Computed values

amorphous SiO2 with 1.4 free OH per nm², etch step (*O)2Si(OH)2 + H2O(g) → (*O)Si(OH)3 + *OH (H2O breaking the Si-O back bond; once the site has reacted with 1 H2O), at the Si that starts bonded to O at 1.61, O at 1.63, O at 1.63 and O at 1.64 Å, whose 1.61 Å bond breaks, 1.45 nm² cell by HSE06-D3(BJ)//r2SCAN+rVV10 with a ωB97M-V cluster correction (remark: not checked against measurements; one patch of a glass that a learned potential made; one site of one small amorphous model; the surface is metastable, as it has a lower form) => adsorption energy ΔE_ads of the unreacted species (more negative = more strongly bound) -0.69 eV, E(product) − E(separated reactants) -0.39 eV